{"formula": "CH₂ on the bare ruthenium (0001) surface", "case": "molecularly adsorbed at 0.99 per nm²", "xc": "r²SCAN+rVV10", "shortest bond from adsorbate C to surface Ru [Å]": 2.06, "shortest bond from adsorbate H to surface Ru [Å]": 1.80, "largest change in C-H bond length on adsorption [Å]": 0.135}
{"formula": "HI adsorbed on Si-terminated IrSi(011) (axes b < a < c)", "xc": "optB88-vdW//rev-vdW-DF2", "remark": "the same calculation in rev-vdW-DF2 missed its lab check on binding energies; some starts fell apart, so it may be short-lived", "harmonic free energy of adsorption at 10 Pa (200 °C) [eV]": 0.62, "harmonic free energy of adsorption at 10 Pa (300 °C) [eV]": 0.83, "harmonic free energy of adsorption at 10 Pa (400 °C) [eV]": 1.04}
{"formula": "N on O's site in amorphous InGaZnO4 of low density (5.53 g/cm³)", "case": "at an O site originally bonded to Ga at 1.90 Å, In at 2.25 Å, In at 2.25 Å, In at 2.32 Å", "xc": "HSE06 (relaxed in HSE06)", "remark": "a learned potential made the glass; not checked against measurements, and a related check on crystals missed; the RPA puts such levels lower in energy; one site in one model", "transition level below conduction band (+1/-1) [eV]": 0.79}
{"formula": "bare TiN(100)", "case": "reaction [C6H13S]* + MoO2Cl2 → Cl* + [C6H13S]MoO2Cl at a full inhibitor layer of hexanethiol (bound by HexSH → C6H13S* + ½ H2; 5.6 per nm²), less one molecule per cell,, 1.78 nm² cell", "xc": "rev-vdW-DF2//r²SCAN+rVV10", "remark": "not checked against measurements; a lower path may exist; from a constrained structure, not a true saddle; its electronic state is in doubt; the top may be a constrained point on the way into the layer", "transition-state energy (relative to the separated reactants) [eV]": -0.06}
{"formula": "Si–Si bond cleavage in the SiGe cluster model SiH₂(OH)-Si(GeH₃)₃ by OH⁻ in aqueous solution", "case": "3 additional explicit water molecules, 1 M etchant, associative mechanism", "xc": "ωB97M-V/C-PCM//B3LYP-D4", "remark": "this method missed its lab check; the change with temperature is unreliable", "log10 of the Eyring rate per bond in s⁻¹ (80 °C, 1 mol/L of etchant)": 5.8}
{"formula": "dissociative ionization of gaseous SF₄ into SF₃ + F⁺ + 2 e⁻ by electron impact", "xc": "CCSD(T)//ωB97X-D3(BJ)", "remark": "not checked against measurements", "thermochemical threshold energy at 0 K [eV]": 21.40}
{"formula": "non-crystalline In–Ga–Zn oxide with [In]:[Ga]:[Zn] = 2:1:1", "case": "Zn atom (neighbours O at 1.98, 2.00, 2.11, 2.14 and 2.24 Å; nearest metal Ga at 2.85 Å; 2.56 Å from the defect) at interstitial H (charge +1; as a hydroxyl; nearest metals Ga at 2.4 Å, In at 2.5 Å, Zn at 2.6 Å, In at 2.6 Å and Zn at 3.0 Å)", "xc": "HSE06 on r²SCAN geometries", "remark": "such values missed their lab check; a learned potential made the glass", "quadrupole coupling C_Q of ⁶⁷Zn [MHz]": -9.1, "field-gradient asymmetry η": 0.63}
{"formula": "near-interface oxygen vacancy in a-Al₂O₃/a-InGaZn₄O₇", "case": "layer: amorphous InGaZn₄O₇, distance from interface 1: 5.0 Å, bonded atoms: 1 Ga + 3 Zn", "xc": "TASK", "remark": "one site in one model; shallow levels aren't counted; includes a wider rearrangement of the stack; a lower structure may be missing", "stable charge with the Fermi level at the VBM of amorphous InGaZn4O7 [e]": 2, "stable charge with the Fermi level at the CBM of amorphous InGaZn4O7 [e]": 0.00}
{"formula": "otherwise adsorbate-free Si(001)-(2×1)", "case": "reaction CH2* → CH* + H* (decomposition of an adsorbed fragment; the group's H moves to a surface Si atom that is bonded to its site) bridging neighbouring atoms of two dimers in one row (Si and Si), surface cell area 2.36 nm²", "xc": "r²SCAN+rVV10", "zero-point correction to the activation barrier [eV]": -0.17}
{"formula": "Ta(NMe2)5 adsorbed on β-Si3N4(0001) with 6.0 NH2 and 6.0 NH per nm²", "case": "coverage 0.67 per nm², intact", "xc": "RPBE-D3//r²SCAN+rVV10", "remark": "not checked against measurements", "adsorption energy (negative if bound) [eV]": -0.75}
{"formula": "clean Cu(111) surface", "case": "I atom (bonded to 3 Cu of the surface; one of 4 alike) of reacted GeI4 (split into GeI (on Cu) and 3 × I (on Cu)), at a coverage of 1.14/nm²", "xc": "RPBE ΔSCF on r²SCAN+rVV10 geometries", "remark": "not checked against measurements; other products may be lower", "core-level I 3d5/2 binding-energy shift (relative to I bonded to Ge in gaseous GeI4, after adding the adsorbate-free surface's work function) [eV]": -2.32}
{"formula": "gas-phase reaction Al(CH3)Cl2 → AlCl + CH3Cl", "xc": "PBE0-D3(BJ)", "magnitude of the transition state's imaginary frequency [cm-1]": 766, "Al-Cl distance in the transition state (breaking bond) [Å]": 2.302, "Al-C distance in the transition state (breaking bond) [Å]": 2.714, "C-Cl distance in the transition state (forming bond) [Å]": 2.255}
{"formula": "Ga(OH)₂(H₂O)-OSi(OH)₃ + HF₂⁻ reaction in water (Ga–O bond breaking, Ga silicate cluster model)", "case": "3 additional explicit water molecules, 1 M etchant, pathway in which the metal first binds the incoming group", "xc": "r²SCAN-D4/SMD//B3LYP-D4", "remark": "this method missed its lab check; the metal has fewer neighbors than in many solids, so may react far more easily than its film; the metal may hold too few waters; ωB97M-V's barriers on metals are below measured ones; forms with a further bridge, which can be much lower, were left out", "Gibbs energy barrier at 25 °C (largest rise from the reactants or any minimum reached first) [kJ/mol]": 34.7, "log10 of the Eyring rate per bond in s⁻¹ (25 °C, 1 mol/L of etchant)": 6.7}
{"formula": "bare RuAl(110) surface", "case": "B atom (bonded to 3 C, and to 2 Ru of the surface) of intact adsorbed BMe3, at a coverage of 1.00/nm²", "xc": "RPBE ΔSCF on r²SCAN+rVV10 geometries", "remark": "its lab check passed, but had no case like this", "core-level B 1s binding energy (from the Fermi level, calibrated to one measured line) [eV]": 188.87}
{"formula": "a-Al₂O₃ (7.2 OH/nm²)", "case": "reaction O-[C6H15Si]* + MoO2Cl2 → O-MoOCl2(O[C6H15Si])* at a full inhibitor layer of butyl(dimethylamino)dimethylsilane (bound by SiMe2(nBu)(NMe2) + H* → SiC6H15* + C2H7N; 2.7 per nm²), less one molecule per cell,, A = 1.11 nm², P = 10 Pa", "xc": "transition-state theory on rev-vdW-DF2//r²SCAN+rVV10", "remark": "not checked against measurements; an unconfirmed saddle; one patch of a glass that a learned potential made; the product can fall back, so it assumes a further step that takes 1 s; the reference layer relaxed to a lower form; the slab has a lower form; with estimated vibrations", "log10 of the net rate per site in s⁻¹, ignoring competing reactions (250 °C)": -5.2, "log10 of the net rate per site in s⁻¹, ignoring competing reactions (400 °C)": -6.6, "log10 of the net rate per site in s⁻¹, ignoring competing reactions (550 °C)": -8.0}
{"formula": "[Ni(C₅H₅N)(H₂O)₅]²⁺(aq)", "case": "octahedral, triplet, ligand bound by 1 ring N; ligand, in any protonation state: pyridine", "xc": "ωB97M-V/SMD//B3LYP-D4 with no outer waters", "Wiberg bond order from Ni to the ligand's ring N": 0.24, "lowest Wiberg bond order from Ni to water": 0.15, "highest Wiberg bond order from Ni to water": 0.16}